Relaxed structures from a DFT study of these cases:
- the etch step (*Si)(*SiH)2Si(OH) + OH(g) → (*SiH)2Si(OH)2 + *Si• (OH• breaking the Si-Si back bond) on Si(110), with one H on each top Si atom
- the etch step OH(g) → OH (on the site's own Si and its neighbour Si), with the surface's Si-Si parted (the first reaction of OH• near the Si-Si back bond of (*Si)(*SiH)2Si(OH)) on Si(110), with one H on each top Si atom

They can include metastable forms and reference structures, such as a clean host or a free molecule. Learned potentials proposed many of the starting structures, and made any amorphous part.

A slab (H25O2Si60, net moment 1 μB), relaxed in r2SCAN+rVV10 with the first 24 atoms held:
87
Lattice="11.531 0 0 0 10.8715 0 0 0 25" pbc="T T F"
H 0 0.874 6
H 3.844 0.874 6
H 7.687 0.874 6
H 1.922 3.203 6
H 5.766 3.203 6
H 9.609 3.203 6
H 0 6.309 6
H 3.844 6.309 6
H 7.687 6.309 6
H 1.922 8.639 6
H 5.766 8.639 6
H 9.609 8.639 6
Si 0 0 7.214
Si 3.844 0 7.214
Si 7.687 0 7.214
Si 1.922 4.077 7.214
Si 5.766 4.077 7.214
Si 9.609 4.077 7.214
Si 0 5.436 7.214
Si 3.844 5.436 7.214
Si 7.687 5.436 7.214
Si 1.922 9.513 7.214
Si 5.766 9.513 7.214
Si 9.609 9.513 7.214
Si 0 1.357 9.13
Si 3.842 1.356 9.133
Si 7.689 1.356 9.133
Si 1.921 2.716 9.129
Si 5.765 2.71 9.116
Si 9.61 2.716 9.129
Si 0 6.793 9.13
Si 3.843 6.797 9.129
Si 7.688 6.797 9.129
Si 1.921 8.154 9.128
Si 5.766 8.155 9.13
Si 9.61 8.154 9.128
Si 1.923 4.075 11.048
Si 5.766 4.084 11.022
Si 9.608 4.074 11.048
Si 0 5.431 11.048
Si 3.843 5.434 11.044
Si 7.688 5.434 11.044
Si 0 0 11.051
Si 1.919 9.508 11.052
Si 5.766 9.515 11.051
Si 9.612 9.507 11.052
Si 3.842 10.87 11.056
Si 7.69 10.87 11.056
Si 5.766 2.679 12.875
Si 0 1.368 12.966
Si 3.843 1.361 12.985
Si 7.688 1.361 12.985
Si 1.927 2.721 12.971
Si 9.604 2.721 12.971
Si 0 6.781 12.972
Si 3.855 6.781 12.969
Si 7.676 6.781 12.969
Si 1.925 8.137 12.965
Si 9.606 8.137 12.965
Si 5.766 8.152 12.968
Si 1.932 4.076 14.887
Si 9.599 4.076 14.887
Si 0 5.406 14.881
Si 1.917 9.514 14.868
Si 5.766 9.515 14.882
Si 9.614 9.514 14.868
Si 0 10.862 14.865
Si 3.84 10.854 14.889
Si 7.691 10.854 14.889
Si 3.774 5.529 14.958
Si 7.757 5.529 14.958
O 5.766 2.95 15.84
Si 5.766 4.602 15.842
H 3.432 6.554 16.002
H 8.1 6.554 16.002
H 3.816 0.831 16.118
H 7.715 0.831 16.118
H 0 0.853 16.087
H 1.926 3.198 16.098
H 9.605 3.198 16.098
H 0 6.282 16.092
H 5.766 8.631 16.092
H 1.898 8.66 16.095
H 9.633 8.66 16.095
H 5.767 2.553 16.718
O 5.766 4.934 17.467
H 5.765 5.856 17.733

A slab (H25O2Si60, net moment 1 μB), relaxed in r2SCAN+rVV10 with the first 24 atoms held:
87
Lattice="11.531 0 0 0 10.8715 0 0 0 25" pbc="T T F"
H 0 0.874 6
H 3.844 0.874 6
H 7.687 0.874 6
H 1.922 3.203 6
H 5.766 3.203 6
H 9.609 3.203 6
H 0 6.309 6
H 3.844 6.309 6
H 7.687 6.309 6
H 1.922 8.639 6
H 5.766 8.639 6
H 9.609 8.639 6
Si 0 0 7.214
Si 3.844 0 7.214
Si 7.687 0 7.214
Si 1.922 4.077 7.214
Si 5.766 4.077 7.214
Si 9.609 4.077 7.214
Si 0 5.436 7.214
Si 3.844 5.436 7.214
Si 7.687 5.436 7.214
Si 1.922 9.513 7.214
Si 5.766 9.513 7.214
Si 9.609 9.513 7.214
Si 0.001 1.358 9.13
Si 3.842 1.357 9.133
Si 7.688 1.357 9.131
Si 1.922 2.718 9.13
Si 5.765 2.711 9.116
Si 9.61 2.716 9.129
Si 0 6.793 9.13
Si 3.842 6.796 9.13
Si 7.688 6.798 9.129
Si 1.92 8.154 9.128
Si 5.765 8.155 9.13
Si 9.611 8.154 9.128
Si 1.924 4.076 11.05
Si 5.765 4.085 11.024
Si 9.607 4.077 11.046
Si 0 5.433 11.05
Si 3.844 5.435 11.049
Si 7.688 5.436 11.046
Si 5.763 9.515 11.05
Si 7.689 10.866 11.05
Si 0.002 0.001 11.051
Si 1.919 9.505 11.052
Si 9.614 9.509 11.05
Si 3.839 10.87 11.055
Si 5.761 2.681 12.877
Si 0.001 1.373 12.965
Si 3.842 1.358 12.983
Si 7.684 1.364 12.969
Si 1.93 2.723 12.973
Si 9.602 2.722 12.967
Si 0 6.782 12.976
Si 3.857 6.776 12.979
Si 7.678 6.789 12.966
Si 1.927 8.136 12.968
Si 9.608 8.144 12.967
Si 5.763 8.153 12.967
Si 0.002 0 14.865
Si 1.938 4.072 14.894
Si 9.597 4.08 14.881
Si 0.004 5.403 14.883
Si 1.913 9.515 14.869
Si 5.758 9.516 14.881
Si 9.616 9.525 14.871
Si 3.834 10.857 14.893
Si 7.685 10.854 14.87
Si 3.773 5.538 14.982
Si 7.765 5.549 14.96
O 5.656 3.004 15.841
Si 5.775 4.649 15.878
H 3.405 6.57 16.005
H 8.14 6.573 15.994
H 3.819 0.837 16.118
H 7.696 0.847 16.097
H 0.004 0.862 16.086
H 1.921 3.193 16.102
H 9.589 3.201 16.092
H 11.528 6.279 16.095
H 5.773 8.634 16.091
H 1.88 8.664 16.095
H 9.628 8.675 16.1
H 6.359 2.509 16.278
O 5.848 5.017 17.488
H 6.207 5.875 17.726

A slab (H24OSi60), relaxed in r2SCAN+rVV10 with the first 24 atoms held:
85
Lattice="11.531 0 0 0 10.8715 0 0 0 27.5" pbc="T T F"
H 0 0.874 6
H 3.844 0.874 6
H 7.687 0.874 6
H 1.922 3.203 6
H 5.766 3.203 6
H 9.609 3.203 6
H 0 6.309 6
H 3.844 6.309 6
H 7.687 6.309 6
H 1.922 8.639 6
H 5.766 8.639 6
H 9.609 8.639 6
Si 0 0 7.214
Si 3.844 0 7.214
Si 7.687 0 7.214
Si 1.922 4.077 7.214
Si 5.766 4.077 7.214
Si 9.609 4.077 7.214
Si 0 5.436 7.214
Si 3.844 5.436 7.214
Si 7.687 5.436 7.214
Si 1.922 9.513 7.214
Si 5.766 9.513 7.214
Si 9.609 9.513 7.214
Si -0.001 1.358 9.129
Si 3.844 1.359 9.128
Si 7.688 1.358 9.129
Si 1.921 2.717 9.128
Si 5.766 2.717 9.126
Si 9.609 2.718 9.129
Si 0 6.795 9.129
Si 3.843 6.797 9.127
Si 7.688 6.796 9.128
Si 1.921 8.154 9.129
Si 5.766 8.154 9.128
Si 9.609 8.154 9.129
Si 11.529 -0.001 11.049
Si 1.922 4.077 11.046
Si 5.765 4.082 11.04
Si 9.609 4.076 11.049
Si 0 5.435 11.048
Si 3.842 5.437 11.044
Si 7.688 5.436 11.047
Si 1.92 9.513 11.048
Si 5.767 9.513 11.048
Si 9.608 9.51 11.05
Si 3.844 10.87 11.046
Si 7.688 0.001 11.051
Si -0.001 1.36 12.968
Si 3.848 1.367 12.959
Si 7.686 1.361 12.97
Si 1.921 2.72 12.967
Si 5.769 2.73 12.963
Si 9.608 2.72 12.971
Si 0 6.791 12.97
Si 3.844 6.795 12.963
Si 7.682 6.786 12.972
Si 9.607 8.146 12.968
Si 1.921 8.154 12.967
Si 5.766 8.152 12.966
Si 1.925 4.09 14.876
Si 5.767 4.072 14.901
Si 9.608 4.081 14.887
Si 3.849 5.431 14.875
Si 7.684 5.423 14.892
Si 11.529 5.424 14.882
Si 1.92 9.522 14.878
Si 5.774 9.52 14.878
Si 9.61 9.514 14.876
Si 3.848 10.857 14.86
Si 7.694 10.864 14.881
Si 11.529 10.863 14.877
H 3.844 0.863 16.081
H 7.699 0.857 16.098
H 11.528 0.862 16.093
H 1.93 3.211 16.086
H 9.617 3.204 16.096
H 0.004 6.301 16.093
H 3.835 6.309 16.086
H 7.691 6.309 16.096
H 5.759 8.649 16.093
H 9.613 8.644 16.091
H 1.93 8.653 16.094
O 5.84 3.13 16.267
H 5.169 2.445 16.362

A slab (H25O2Si60, net moment 1 μB), relaxed in r2SCAN+rVV10 with the first 24 atoms held:
87
Lattice="11.531 0 0 0 10.8715 0 0 0 27.5" pbc="T T F"
H 0 0.874 6
H 3.844 0.874 6
H 7.687 0.874 6
H 1.922 3.203 6
H 5.766 3.203 6
H 9.609 3.203 6
H 0 6.309 6
H 3.844 6.309 6
H 7.687 6.309 6
H 1.922 8.639 6
H 5.766 8.639 6
H 9.609 8.639 6
Si 0 0 7.214
Si 3.844 0 7.214
Si 7.687 0 7.214
Si 1.922 4.077 7.214
Si 5.766 4.077 7.214
Si 9.609 4.077 7.214
Si 0 5.436 7.214
Si 3.844 5.436 7.214
Si 7.687 5.436 7.214
Si 1.922 9.513 7.214
Si 5.766 9.513 7.214
Si 9.609 9.513 7.214
Si 0 1.359 9.128
Si 3.843 1.358 9.13
Si 7.687 1.357 9.131
Si 1.922 2.719 9.129
Si 5.764 2.715 9.127
Si 9.609 2.716 9.128
Si 0.001 6.796 9.128
Si 3.843 6.797 9.127
Si 7.687 6.8 9.121
Si 1.923 8.157 9.129
Si 5.765 8.156 9.133
Si 9.61 8.155 9.132
Si 5.759 4.076 11.044
Si 9.61 4.075 11.047
Si -0.001 5.432 11.044
Si 3.843 5.437 11.044
Si 7.684 5.422 11.029
Si 1.924 9.519 11.046
Si 0.003 0.006 11.051
Si 3.844 0.01 11.059
Si 7.689 0.003 11.056
Si 1.923 4.075 11.051
Si 5.765 9.519 11.052
Si 9.61 9.515 11.051
Si 7.68 6.834 12.877
Si 0.001 1.368 12.971
Si 3.851 1.367 12.986
Si 7.687 1.364 12.977
Si 1.928 2.725 12.977
Si 5.776 2.737 12.973
Si 9.605 2.726 12.971
Si 3.845 6.798 12.96
Si 11.529 6.79 12.961
Si 1.917 8.146 12.953
Si 9.611 8.147 12.977
Si 5.759 8.161 12.982
Si 7.687 -0.001 14.889
Si 9.692 4.001 14.944
Si 1.939 4.105 14.88
Si 0.01 5.437 14.876
Si 3.861 5.451 14.877
Si 1.918 9.503 14.859
Si 5.762 9.53 14.896
Si 9.604 9.522 14.881
Si 0.003 10.854 14.87
Si 3.828 10.857 14.892
Si 5.706 3.997 14.959
Si 7.704 4.984 15.744
H 7.783 6.475 15.738
H 10 2.996 16.015
H 0.018 0.839 16.095
H 3.774 0.823 16.121
H 7.714 0.871 16.103
H 1.93 3.236 16.095
H 0.006 6.316 16.086
H 3.837 6.333 16.085
H 1.907 8.629 16.073
H 5.771 8.649 16.104
H 9.612 8.654 16.099
O 5.444 2.871 16.163
H 5.964 3.053 16.958
O 7.509 4.466 17.332
H 8.24 4.595 17.941

A slab (H25O2Si60, net moment 1 μB), relaxed in r2SCAN+rVV10 with the first 24 atoms held:
87
Lattice="11.531 0 0 0 10.8715 0 0 0 25" pbc="T T F"
H 0 0.874 6
H 3.844 0.874 6
H 7.687 0.874 6
H 1.922 3.203 6
H 5.766 3.203 6
H 9.609 3.203 6
H 0 6.309 6
H 3.844 6.309 6
H 7.687 6.309 6
H 1.922 8.639 6
H 5.766 8.639 6
H 9.609 8.639 6
Si 0 0 7.214
Si 3.844 0 7.214
Si 7.687 0 7.214
Si 1.922 4.077 7.214
Si 5.766 4.077 7.214
Si 9.609 4.077 7.214
Si 0 5.436 7.214
Si 3.844 5.436 7.214
Si 7.687 5.436 7.214
Si 1.922 9.513 7.214
Si 5.766 9.513 7.214
Si 9.609 9.513 7.214
Si -0.001 1.358 9.13
Si 3.843 1.357 9.131
Si 7.689 1.357 9.133
Si 1.922 2.717 9.129
Si 5.766 2.712 9.116
Si 9.609 2.718 9.129
Si 0 6.792 9.129
Si 3.843 6.797 9.13
Si 7.689 6.797 9.13
Si 1.92 8.153 9.129
Si 5.766 8.154 9.129
Si 9.611 8.153 9.128
Si 1.924 4.078 11.046
Si 5.766 4.085 11.022
Si 9.607 4.077 11.049
Si 3.844 5.436 11.049
Si 7.687 5.436 11.049
Si 3.841 10.865 11.048
Si 11.53 0 11.051
Si 0 5.434 11.05
Si 1.917 9.507 11.051
Si 5.767 9.513 11.05
Si 9.612 9.505 11.052
Si 7.691 10.868 11.054
Si 5.77 2.68 12.873
Si 0 1.372 12.963
Si 3.846 1.364 12.967
Si 7.688 1.357 12.981
Si 1.929 2.722 12.966
Si 9.601 2.72 12.968
Si 0.001 6.784 12.977
Si 3.854 6.785 12.975
Si 7.675 6.781 12.977
Si 1.926 8.145 12.971
Si 9.606 8.138 12.969
Si 5.766 8.155 12.97
Si 11.528 0.001 14.864
Si 1.934 4.078 14.88
Si 9.59 4.07 14.886
Si 11.525 5.4 14.88
Si 1.914 9.528 14.874
Si 5.773 9.515 14.886
Si 9.615 9.519 14.87
Si 3.848 10.854 14.869
Si 7.694 10.859 14.892
Si 7.761 5.543 14.98
Si 3.746 5.572 14.988
O 5.86 3.045 15.872
Si 5.747 4.698 15.888
H 3.338 6.599 15.997
H 8.151 6.57 16.001
H 7.71 0.844 16.114
H 3.839 0.858 16.091
H 11.526 0.866 16.085
H 1.933 3.195 16.089
H 9.606 3.192 16.096
H 11.529 6.272 16.095
H 5.757 8.633 16.094
H 1.902 8.681 16.104
H 9.642 8.667 16.097
H 5.089 2.543 16.163
O 5.628 5.238 17.445
H 6.371 5.071 18.031

A slab (H25O2Si60, net moment 1 μB), relaxed in r2SCAN+rVV10 with the first 24 atoms held:
87
Lattice="11.531 0 0 0 10.8715 0 0 0 25" pbc="T T F"
H 0 0.874 6
H 3.844 0.874 6
H 7.687 0.874 6
H 1.922 3.203 6
H 5.766 3.203 6
H 9.609 3.203 6
H 0 6.309 6
H 3.844 6.309 6
H 7.687 6.309 6
H 1.922 8.639 6
H 5.766 8.639 6
H 9.609 8.639 6
Si 0 0 7.214
Si 3.844 0 7.214
Si 7.687 0 7.214
Si 1.922 4.077 7.214
Si 5.766 4.077 7.214
Si 9.609 4.077 7.214
Si 0 5.436 7.214
Si 3.844 5.436 7.214
Si 7.687 5.436 7.214
Si 1.922 9.513 7.214
Si 5.766 9.513 7.214
Si 9.609 9.513 7.214
Si 0.001 1.357 9.13
Si 3.842 1.357 9.133
Si 7.688 1.357 9.131
Si 1.922 2.718 9.13
Si 5.765 2.712 9.116
Si 9.61 2.716 9.129
Si 0 6.793 9.13
Si 3.842 6.797 9.13
Si 7.688 6.798 9.129
Si 1.92 8.154 9.128
Si 5.765 8.155 9.13
Si 9.611 8.154 9.129
Si 1.924 4.076 11.049
Si 5.765 4.087 11.021
Si 9.608 4.077 11.046
Si 3.843 5.436 11.048
Si 7.688 5.436 11.045
Si 5.763 9.514 11.05
Si 7.689 10.866 11.05
Si 0.002 0.001 11.052
Si 0 5.433 11.05
Si 1.919 9.505 11.053
Si 9.614 9.509 11.051
Si 3.84 10.869 11.055
Si 5.761 2.681 12.873
Si 0.001 1.371 12.965
Si 3.842 1.358 12.983
Si 7.685 1.364 12.97
Si 1.929 2.723 12.973
Si 9.603 2.723 12.968
Si -0.001 6.782 12.976
Si 3.856 6.776 12.978
Si 7.678 6.787 12.968
Si 1.926 8.136 12.969
Si 9.607 8.144 12.968
Si 5.764 8.152 12.967
Si 1.936 4.071 14.894
Si 9.597 4.08 14.882
Si 0.004 5.404 14.883
Si 1.916 9.516 14.871
Si 5.758 9.516 14.88
Si 9.616 9.524 14.872
Si 0.003 10.87 14.866
Si 3.835 10.859 14.893
Si 7.685 10.853 14.87
Si 3.771 5.536 14.979
Si 7.764 5.549 14.964
O 5.666 3.007 15.852
Si 5.771 4.653 15.879
H 3.408 6.567 16.006
H 8.142 6.575 15.994
H 3.821 0.839 16.118
H 7.695 0.848 16.097
H 0.003 0.861 16.087
H 1.921 3.191 16.1
H 9.592 3.199 16.092
H 11.528 6.278 16.096
H 5.773 8.634 16.091
H 1.892 8.664 16.098
H 9.626 8.675 16.101
H 6.378 2.515 16.277
O 5.829 5.026 17.489
H 6.084 5.922 17.723
